Calculated properties

| crystal | space group | case | functional | result |
|---|---|---|---|---|
| Cd1 Cs2 F6 Na1 | Fm-3m, cubic | ε_biax = +2.4% in the (001) plane | rSCAN | density of states within about 0.2 eV of the Fermi energy 0.877 states/eV per atom |
| W2TiSi2C5 | R3m | +1% uniaxial strain along [0001] | DFT-r2SCAN | density of states within about 0.2 eV of the Fermi energy 0.331 states/eV per atom; ΔE vs. the undeformed cell 1.253 meV atom⁻¹; uniaxial stress (+ tensile, − compressive) 3.513 GPa |